A Cl atom (bonded to Si of the surface) of reacted SiMe2Cl2 (split into C2H6ClSi (on Si) and Cl (on Si)) on bare Si(100), with buckled dimers (p(2×2)) (coverage 0.85 per nm²) was studied in r2SCAN ΔSCF on r2SCAN+rVV10 geometries (remark: its lab check passed, but had no case like this; other products may be lower), where its core-level Cl 2p3/2 binding energy (from the vacuum level of the adsorbate-free surface, calibrated to one measured line) equals 204.11 eV.

Within r2SCAN ΔSCF on r2SCAN+rVV10 geometries, a Cl atom (bonded to Hf of the surface; accepting an H bond from O) of reacted SiCl4 (split into Cl3Si (on Hf and O) and Cl (on Hf)) on (-111)-oriented monoclinic HfO2 after surface hydroxylation (2.3 × 10¹⁴ terminal and 2.3 × 10¹⁴ bridging OH groups/cm²) (adsorbed at a surface density of 0.76 × 10¹⁴ per cm²) (remark: its lab check passed, but had no case like this; other products may be lower) is found to have a core-level Cl 2p3/2 binding energy (from the vacuum level of the adsorbate-free surface, calibrated to one measured line) of 202.73 eV.

A Cl atom (in Cl3Zr; bonded to Zr; accepting an H bond from O; one of 3 alike) of the adsorbed product of the step O-SiMe3* + ZrCl4 → O-ZrCl3* + SiMe3Cl (earlier: SiMe3(NMe2) binds at O-H and loses NMe2 as HNMe2) on (101) face of alpha-cristobalite SiO2 carrying 4.9 hydroxyls per square nanometre as single silanols (adsorbed at a surface density of 0.61 × 10¹⁴ per cm²) was studied in PBEsol ΔSCF on r2SCAN+rVV10 geometries (remark: its lab check passed, but had no case like this; the product may have lower forms), where its core-level Cl 2p3/2 binding energy (from the vacuum level of the adsorbate-free surface, calibrated to one measured line) equals 204.76 eV.

A Cl atom (bonded to 3 Ru of the surface; one of 2 alike) of reacted PCl3 (split into ClP (on O and Ru) and 2 × Cl (on Ru)) on Ru(0001)-p(2×2)-O (θ = 1/4, hcp sites) (adsorbed at a surface density of 0.99 × 10¹⁴ per cm²) was studied in RPBE ΔSCF on r2SCAN+rVV10 geometries (remark: its lab check passed, but had no case like this; other products may be lower), where its core-level Cl 2p3/2 binding energy (from the Fermi level, calibrated to one measured line) equals 198.51 eV.

A Cl atom (bonded to Ti, and to Ir of the surface; one of 2 alike) of intact adsorbed TiCl4 on Ir(111) surface with a 1/4 ML (2×2) oxygen overlayer in fcc hollow sites (adsorbed at a surface density of 0.98 × 10¹⁴ per cm²) was studied in PBEsol ΔSCF on r2SCAN+rVV10 geometries (remark: its lab check passed, but had no case like this), where its core-level Cl 2p3/2 binding energy (from the Fermi level, calibrated to one measured line) equals 198.18 eV.

Within PBEsol ΔSCF on r2SCAN+rVV10 geometries, a Cl atom (bonded to Si, and to Zn of the surface) of intact adsorbed SiH2Cl2 on bare amorphous InGaZnO4 substrate (adsorbed at a surface density of 0.86 × 10¹⁴ per cm²) (remark: its lab check passed, but had no case like this; one small patch, and a learned potential made the glass; at best metastable, as a reacted form is lower) is found to have a core-level Cl 2p3/2 binding energy (from the vacuum level of the adsorbate-free surface, calibrated to one measured line) of 206.67 eV.

Within HSE06 ΔSCF on r2SCAN+rVV10 geometries, a Cl atom (bonded to Ta; Cl-Ta 2.26 Å; one of 2 alike) of intact adsorbed TaCl5 on amorphous Al2O3 with 7.2 F per nm² (coverage 0.90 per nm²) (remark: its lab check passed, but had no case like this; one small patch, and a learned potential made the glass; the surface is metastable, as it has a lower form; a bond of the surface opens) is found to have a core-level Cl 2p3/2 binding energy (from the vacuum level of the adsorbate-free surface, calibrated to one measured line) of 205.66 eV.

Within PBEsol ΔSCF on r2SCAN+rVV10 geometries, a Cl atom (in Cl2Mo; bonded to Mo, and to Mo of the surface) of the adsorbed product of the step MoCl3* → MoCl2* + Cl* (earlier: MoCl5 dissociates at its bond to Cl, then the fragment gives Cl to the face) on bare Mo(110) surface (adsorbed at a surface density of 0.89 × 10¹⁴ per cm²) (remark: its lab check passed, but had no case like this; the product may have lower forms) is found to have a core-level Cl 2p3/2 binding energy (from the Fermi level, calibrated to one measured line) of 198.90 eV.

Within r2SCAN ΔSCF on r2SCAN+rVV10 geometries, a Cl atom (bonded to Al) of intact adsorbed AlCl3 on clean NiAl(110) surface (adsorbed at a surface density of 1.08 × 10¹⁴ per cm²) (remark: its lab check passed, but had no case like this) is found to have a core-level Cl 2p3/2 binding energy (from the Fermi level, calibrated to one measured line) of 198.51 eV.